Calculated properties

* monoclinic CuGaTe2 (space group C2/m): PBE (remark: doubtful: it relaxed to a cell whose proportions differ from the given one's by over 8%) density of electronic states g(E) within roughly 0.2 eV on either side of the Fermi level 0.628 states/eV per atom, mean magnitude of the group velocity on the Fermi surface 6.618 10⁵ m/s
* rhombohedral AuInTe2 (space group R3m): PW91 density of electronic states g(E) within roughly 0.2 eV on either side of the Fermi level 0.240 states/eV per atom, mean magnitude of the group velocity on the Fermi surface 3.980 10⁵ m/s
* SiSn (space group Fm-3m): revTPSS density of electronic states g(E) within roughly 0.2 eV on either side of the Fermi level 0.518 states/eV per atom, mean magnitude of the group velocity on the Fermi surface 13.12 10⁵ m/s
* orthorhombic TiCoPt2Al2 (space group Amm2): r²SCAN calculated bandgap 0.00 eV
* ordered Hf0.5Zr0.5S2, ultrathin sheet, +6% in-plane biaxial strain: r²SCAN (remark: doubtful) harmonic mean of the directional hole effective masses 1.125 m_e
* AgSbTi2O6 (space group R3), -1.5% biaxial strain in the (0001) plane: PBE electron effective mass m* 1.25 m_e
* tetragonal Y2VPO8 (space group I-4m2): r²SCAN cell length a 7.026 Å, lattice parameter c 6.161 Å, mass density 4.234 g/cm³, mean NN distance 1.739 Å, shortest P–neighbor distance in the first coordination shell 1.545 Å, maximum first-shell P–neighbour separation r_max 1.545 Å
* TaAgCo2 (space group P4/mmm): SevenNet-0 (machine-learned potential) min. optical phonon freq. at Γ (imag. as negative) 80.55 cm^-1